Computed values

Calculations on ZnLi2SiTe4 in No. 82 with r2SCAN yield a Debye characteristic temperature from elastic data of 193.4 K. With r2SCAN, we obtain for Sr2Pd3ZnGe4 in P-4m2 (+1% uniaxial strain along [001]) a cell volume per atom of 20 Å³ per atom.